Compound; Case; Theory; Remark; Result
aqueous B(OH)2-NHSiH3 + H3PO4 reaction (B–N cleavage, SiBN cluster model); associative pathway, 3 additional explicit waters, etchant concentration 1 mol/L; r2SCAN-D4/SMD//B3LYP-D4; this method missed its lab check; "Gibbs energy barrier at 25 °C (largest rise from the reactants or any minimum reached first) 47.0 kJ/mol; log10 of the Eyring rate per bond in s⁻¹ (25 °C, 1 mol/L of etchant) 4.6"
cleavage of the Si–Si bond in the Si cluster model Si(SiH3)2F-SiH3 by aqueous F⁻; associative pathway, 3 additional explicit waters, etchant concentration 1 mol/L; DLPNO-CCSD(T)/CBS//B3LYP-D4 plus ωB97M-V/SMD solvation; this method missed its lab check; "Gibbs energy barrier at 25 °C (largest rise from the reactants or any minimum reached first) 85.5 kJ/mol; log10 of the Eyring rate per bond in s⁻¹ (25 °C, 1 mol/L of etchant) -2.2"
acid hydrolysis of the Si–O bond in the SiO2 cluster model Si(OH)3-OSiH3 by aqueous H3O⁺; no further explicit waters, etchant at 1 mol/L, associative path; LC-ωPBE-D3(BJ)/SMD//B3LYP-D4; "this method missed its lab check; with so few waters the separated reactants lie too high, so the etchant seems too reactive"; "Gibbs energy barrier at 25 °C (largest rise from the reactants or any minimum reached first) 78.4 kJ/mol; log10 of the Eyring rate per bond in s⁻¹ (25 °C, 1 mol/L of etchant) -0.9"
the aqueous cleavage of the Sn-O bond of Sn(OH)3-OSn(OH)3 (a cluster model of SnO2) by oxalic acid; 3 further explicit waters, etchant at 1 mol/L, an alternative to the lowest path found, a path on which the metal first binds the new group; r2SCAN-D4/SMD//B3LYP-D4; "this method missed its lab check; rough, as a constrained structure stands in for a saddle; the metal has fewer neighbors than in many solids, so may react far more easily than its film; the metal may hold too few waters; ωB97M-V's barriers on metals are below measured ones; forms with a further bridge, which can be much lower, were left out"; Gibbs energy barrier at 25 °C (largest rise from the reactants or any minimum reached first) 57.1 kJ/mol
aqueous cleavage of the Si-N bond of Si(NHSiH3)2F-NHSiH3 (a cluster model of silicon nitride) by H2O2 (keeping its O-O bond); associative pathway, 3 additional explicit waters, etchant concentration 1 mol/L; PBE0-D3(BJ)/SMD//B3LYP-D4; "this method missed its lab check; ωB97M-V's Si-N barriers are far below those from measured etch rates"; "Gibbs energy barrier at 25 °C (largest rise from the reactants or any minimum reached first) 66.6 kJ/mol; log10 of the Eyring rate per bond in s⁻¹ (25 °C, 1 mol/L of etchant) 1.1"
aqueous cleavage of the Si-Si bond of SiF-Si under the dimer of a nine-atom cage cut from Si(100) and capped with H (a cluster model of silicon) by F⁻; associative pathway, 3 additional explicit waters, etchant concentration 1 mol/L; ωB97M-V/C-PCM//B3LYP-D4; "this method missed its lab check; rough, as its top isn't a saddle"; "Gibbs energy barrier at 25 °C (largest rise from the reactants or any minimum reached first) 57.8 kJ/mol; log10 of the Eyring rate per bond in s⁻¹ (25 °C, 1 mol/L of etchant) 2.7"
wet-etch step in which aqueous HF cleaves the Si-H bond on silicon (modeled as the cluster Si(SiH3)F2-H); associative pathway, 3 additional explicit waters, etchant concentration 1 mol/L; PBE0-D3(BJ)/SMD//B3LYP-D4; this method missed its lab check; "Gibbs energy barrier at 25 °C (largest rise from the reactants or any minimum reached first) 45.9 kJ/mol; log10 of the Eyring rate per bond in s⁻¹ (25 °C, 1 mol/L of etchant) 4.8"
oxidation of SiH2(OH)–Ge(SiH3)3 (SiGe model cluster) at the Si–Ge bond by CH3COOOH(aq); alternative to the lowest reaction path found, via single-step oxidation, 3 extra explicit waters, c(etchant) = 1 mol/L; LC-ωPBE-D3(BJ)/SMD//B3LYP-D4; "this method missed its lab check; ωB97M-V's barriers for Ge and SiGe are far above those from measured etch rates"; Gibbs energy barrier at 25 °C (largest rise from the reactants or any minimum reached first) 132.6 kJ/mol
rupture of the Si–N linkage upon HF2⁻ attack on Si(NH2)F2–NH2 (a molecular model of silicon nitride) in aqueous media; associative pathway, 3 additional explicit waters, etchant concentration 1 mol/L; r2SCAN-D4/SMD//B3LYP-D4; "this method missed its lab check; ωB97M-V's Si-N barriers are far below those from measured etch rates"; "Gibbs energy barrier at 25 °C (largest rise from the reactants or any minimum reached first) 40.3 kJ/mol; log10 of the Eyring rate per bond in s⁻¹ (25 °C, 1 mol/L of etchant) 5.7"
aqueous Si(SiH3)2(OH)-GeH3 + HF2⁻ reaction (Si–Ge cleavage, SiGe cluster model); associative pathway, 3 additional explicit waters, etchant concentration 1 mol/L; ωB97M-V/SMD//B3LYP-D4; "this method missed its lab check; rough, as its top isn't a saddle; ωB97M-V's barriers for Ge and SiGe are far above those from measured etch rates"; "Gibbs energy barrier at 25 °C (largest rise from the reactants or any minimum reached first) 57.3 kJ/mol; log10 of the Eyring rate per bond in s⁻¹ (25 °C, 1 mol/L of etchant) 2.7; log10 of the second-order Eyring rate constant per bond in L mol⁻¹ s⁻¹ (25 °C, dilute limit) 2.7"
the aqueous cleavage of the Si-H bond of Si(OH)F2-H by F⁻; 3 further explicit waters, etchant at 1 mol/L, an alternative to the lowest path found, associative path; PBE0-D3(BJ)/SMD//B3LYP-D4; this method missed its lab check; Gibbs energy barrier at 25 °C (largest rise from the reactants or any minimum reached first) 92.6 kJ/mol
the aqueous cleavage of the Ga-N bond of GaCl2(H2O)-NH2 (a cluster model of GaN) by HBr; 3 further explicit waters, etchant at 1 mol/L, its parts already together, a path on which the metal first binds the new group; ωB97M-V/C-PCM//B3LYP-D4; "this method missed its lab check; the metal has fewer neighbors than in many solids, so may react far more easily than its film; the metal may hold too few waters; ωB97M-V's barriers on metals are below measured ones"; "Gibbs energy barrier at 25 °C (largest rise from the reactants or any minimum reached first) 51.7 kJ/mol; log10 of the Eyring rate per bond in s⁻¹ (25 °C, 1 mol/L of preassociated etchant) 3.7"
Si-N bond-breaking reaction in wet etching of silicon nitride by aqueous HF plus H3O⁺ (cluster model Si(NH2)3-NH2); 1 M pre-complexed etchant, +3 explicit H2O, associative route; LC-ωPBE-D3(BJ)/SMD//B3LYP-D4; "this method missed its lab check; ωB97M-V's Si-N barriers are far below those from measured etch rates"; "Gibbs energy barrier at 25 °C (largest rise from the reactants or any minimum reached first) 34.6 kJ/mol; log10 of the Eyring rate per bond in s⁻¹ (25 °C, 1 mol/L of preassociated etchant) 6.7"
the aqueous cleavage of the Si-Si bond of Si(SiH3)2(OH)-SiH3 (a cluster model of silicon) by HF2⁻; 3 further explicit waters, etchant at 1 mol/L, associative path; ωB97M-V/SMD//B3LYP-D4; "this method missed its lab check; rough, as its top isn't a saddle"; "Gibbs energy barrier at 25 °C (largest rise from the reactants or any minimum reached first) 74.3 kJ/mol; log10 of the Eyring rate per bond in s⁻¹ (25 °C, 1 mol/L of etchant) -0.2; log10 of the second-order Eyring rate constant per bond in L mol⁻¹ s⁻¹ (25 °C, dilute limit) -0.2"
F⁻-promoted aqueous Si-Si hydrolysis in SiH(SiH3)2-SiH3 (Si cluster model); associative pathway, 3 additional explicit waters, etchant concentration 1 mol/L; DLPNO-CCSD(T)/CBS//B3LYP-D4 plus ωB97M-V/SMD solvation; this method missed its lab check; "Gibbs energy barrier at 25 °C (largest rise from the reactants or any minimum reached first) 134.1 kJ/mol; log10 of the Eyring rate per bond in s⁻¹ (25 °C, 1 mol/L of etchant) -10.7"
aqueous Al(OH)F(H2O)-OAl(OH)2(H2O) + H3PO4 reaction (Al–O cleavage, Al2O3 cluster model); 3 additional explicit waters, etchant concentration 1 mol/L, via initial coordination of the entering group to the metal; ωB97M-V/C-PCM//B3LYP-D4; "this method missed its lab check; the metal has fewer neighbors than in many solids, so may react far more easily than its film; the metal may hold too few waters; ωB97M-V's barriers on metals are below measured ones; forms with a further bridge, which can be much lower, were left out"; "Gibbs energy barrier at 25 °C (largest rise from the reactants or any minimum reached first) 45.5 kJ/mol; log10 of the Eyring rate per bond in s⁻¹ (25 °C, 1 mol/L of etchant) 4.8"